Simulation summary

Al2Sc (Fd-3m), free-standing 1.83 nm thick (100) film, 19 atomic layers, both faces Al-terminated by DFT (r2SCAN) (remark: this method missed its lab check on elements' work functions) -> electron work function 4.33 eV
PtSi (Pnma), free-standing 1.79 nm thick (001) film, 24 atomic layers, both faces Si-terminated and cut 0.66 Å above the next Pt layer by DFT (r2SCAN) (remark: this method missed its lab check on elements' work functions) -> electron work function 4.85 eV
Br/Rh(100) with 0.9 Br atoms nm⁻² adsorbed on the originally clean surface, cell area 1.15 nm² by rev-vdW-DF2//r²SCAN+rVV10 (remark: r2SCAN+rVV10 missed its lab check on level shifts) -> E_vac − EF 5.22 eV, ΔWF vs. unmodified surface -0.16 eV
O/Nb(110) with 26.1 O atoms nm⁻² adsorbed on the originally clean surface, cell area 0.92 nm² by RPBE//r²SCAN+rVV10 (remark: a rebuilt layer, which a real surface needn't reach; r2SCAN+rVV10 missed its lab check on level shifts) -> E_vac − EF 4.44 eV, ΔWF vs. unmodified surface 0.06 eV
Ta (Im-3m), free-standing 1.97 nm diameter [111] nanowire, 48 atoms per repeat by DFT (r2SCAN) (remark: this method missed its lab check on elements' work functions) -> electron work function 4.50 eV
overlayer of Al(CH₃) on Al-terminated NiAl(100), A = 1.0 nm² by rev-vdW-DF2 (remark: at best metastable in rev-vdW-DF2; a forced packing, past saturation) -> work function at a coverage of 11.0 per nm² 4.09 eV, average QTAIM (Bader) charge per adsorbate at 11.0 nm⁻² -0.04 e
Al₃Ti (I4/mmm, no. 139), substrate-free layer, 1.13 nm thick, parallel to the (101) plane, D0₂₂ phase, N = 13 layers, Al-terminated both sides, cut at 0.87 Å above the next Al layer by RPBE on rescaled r²SCAN geometries (remark: this method missed its lab check on elements' work functions) -> electron work function 3.98 eV
Mo3Si (Pm-3n), free-standing 0.92 nm thick (100) film, 7 atomic layers, both faces Mo/Si-terminated by DFT (r2SCAN) (remark: this method missed its lab check on elements' work functions) -> electron work function 4.62 eV
F-covered ZrN(100) at a coverage of 28.6 F atoms/nm², starting from the clean surface, cell area 0.84 nm² by rev-vdW-DF2//r²SCAN+rVV10 (remark: a rebuilt layer, which a real surface needn't reach; its electronic state is in doubt; the slab may be too thin) -> E_vac − EF 5.82 eV, ΔWF vs. unmodified surface 3.10 eV
TiSi (Pnma, no. 62), free-standing wire, 1.06 nm across and running along [001],, 30 atoms per unit cell, composition Ti₁₅Si₁₅ by DFT (r2SCAN) (remark: this method missed its lab check on elements' work functions; magnetic here, unlike the bulk, perhaps spuriously) -> electron work function 4.19 eV
initially bare Si-Co-Si-trilayer-terminated CoSi₂(111) after adsorption of 3.6 N per nm², cell area 1.10 nm² by r²SCAN+rVV10 (remark: a rebuilt layer, which a real surface needn't reach; this coverage is unstable against its neighbours, or a lower structure was missed) -> E_vac − EF 4.64 eV, ΔWF vs. unmodified surface -0.69 eV
MoSi2 (I4/mmm), free-standing 1.19 nm thick (101) film, 12 atomic layers, both faces Si-terminated and cut 0.99 Å above the next Mo layer, with 7.4 F atoms/nm² adsorbed in an ordered layer on the top face by DFT (r2SCAN) (remark: this method missed its lab check on elements' work functions) -> WF (avg. of top and bottom faces) 4.93 eV
rearranged bare C54-TiSi₂(001) carrying 0.6 adsorbed I per nm², cell area 1.57 nm² by RPBE//r²SCAN+rVV10 -> E_vac − EF 4.37 eV, ΔWF vs. unmodified surface 0.07 eV
H/Mo(100) with 7.6 H atoms nm⁻² adsorbed on the originally clean surface, cell area 0.79 nm² by RPBE//r²SCAN+rVV10 (remark: r2SCAN+rVV10 missed its lab check on level shifts; r2SCAN+rVV10's magnetism here may be an artefact) -> E_vac − EF 4.54 eV, ΔWF vs. unmodified surface 0.63 eV
NbP (I4₁md, no. 109), substrate-free layer, 0.66 nm thick, parallel to the (112) plane, 6 atomic layers thick, inequivalent surfaces, Nb-terminated top covered by an ordered nitrogen overlayer at 3.4 atoms nm⁻² by DFT (r2SCAN) (remark: this method missed its lab check on elements' work functions; magnetic here, unlike the bulk, perhaps spuriously) -> WF (avg. of top and bottom faces) 4.49 eV
TaSi₂ (P6₂22, no. 180), free-standing wire, 1.18 nm across and running along [2-1-10],, 36 atoms per unit cell, composition Ta₁₂Si₂₄ by DFT (r2SCAN) (remark: this method missed its lab check on elements' work functions; partly reconstructed from the ideal cut; magnetic here, unlike the bulk, perhaps spuriously) -> electron work function 4.39 eV